Calculated properties

When neutral THF loss from gaseous SiH2(thf) upon electron attachment to give SiH2⁻ (thf: tetrahydrofuran) is calculated with ωB97M-V//ωB97X-D3(BJ) (remark: not checked against measurements), the minimum energy thermochemically required for the reaction at 0 K is -0.04 eV.

When O-atom loss on electron ionization of gaseous Hf(O)H2 (products: HfH2⁺ + O + 2 e⁻) is calculated with CCSD(T)//ωB97X-D3(BJ) (remark: not checked against measurements), the minimum energy thermochemically required for the reaction at 0 K is 14.99 eV.